First-principles data

We ran PET-OMat-S (machine-learned potential) on neutral Si on the Mn site (site 3 of 3) in Mn4Fe2GeSi (#115) (pure-element reservoirs, 32-atom supercell) and found that its E_form is 1.30 eV.
We ran DFT (LDA) on CaPtGe (#198) and found that its density of states within about 0.4 eV of the Fermi energy is 0.308 states/eV per atom.